Calculated properties

formula, space group, method, remark, formation energy [eV per atom]
In6AlAs2P5, #8, LDA, doubtful: it includes the strain energy of another functional's geometry, -0.2